{"formula": "non-crystalline InGaZnO4 carrying 6.9 OH per nm² of surface", "case": "C atom (in C6H16N2Zr; bonded to 3 H and N; one of 2 alike) of the adsorbed product of the step O-H* + O-Zr(NEtMe)3* → (O)2Zr(NEtMe)2* + HNEtMe (earlier: Zr(NEtMe)4 binds at O-H and loses NEtMe as HNEtMe), θ = 0.86 nm⁻²", "xc": "PBEsol ΔSCF on r2SCAN+rVV10 geometries", "remark": "its lab check passed, but had no case like this; one small patch, and a learned potential made the glass; the surface is metastable, as it has a lower form; the product may have lower forms", "binding energy Eb of the carbon 1s level with respect to the vacuum level of the surface without adsorbates (calibrated to one measured line) [eV]": 290.08}
{"formula": "α-quartz SiO2", "sg": "P3221", "case": "germanium–aluminum complex (Ge_Si–Al_Si), total magnetic moment 2 μB for q = +1 and 1 μB for q = 0, metastable configuration at q = +1", "xc": "r²SCAN", "remark": "the pair isn't bound at some charges; one charge would lose its carrier to a band; depends on the cell's size; this method missed its lab check", "E(1+/0) - E_VBM [eV]": -0.21, "E_CBM - E(1+/0) [eV]": 6.82}
{"formula": "amorphous In-Ga-Zn oxide (In:Ga:Zn = 2:1:2)", "case": "Zn atom (bonded to 4 O; 3.74 Å from the defect) at an O vacancy with one H 2.2 Å away (charge -1; as H on metal; the missing O was bonded to 3 In and 1 Ga; the metals nearest to the vacant site are Ga at 1.6 Å, In at 2.2 Å, In at 2.5 Å, In at 2.5 Å and Ga at 3.4 Å)", "xc": "HSE06 on r2SCAN geometries", "remark": "such values missed their lab check; a learned potential made the glass; it may ionize in a larger cell; metals trap two of the electrons, and in HSE06 such forms are almost never as stable as charge +1", "electric quadrupole interaction constant C_Q(⁶⁷Zn) [MHz]": 16.5}
{"formula": "Pt(110)/m-ZrO2(001) (P21/c)/Pt(110) capacitor under short-circuit boundary conditions", "case": "8 cation monolayers, lattice of the polar phase, twofold axis a pointing along the polar phase's long axis, fcc Pt pseudomorphically strained to the film, abrupt interfaces, one domain", "xc": "HSE06 band edges on the r2SCAN+rVV10 line-up", "remark": "this method missed its lab check; the electrode is strained by up to 5.3%; an electrode reconstructed", "two-interface average electron barrier Φe [eV]": 2.12, "mean Schottky barrier for holes at the two interfaces [eV]": 3.17}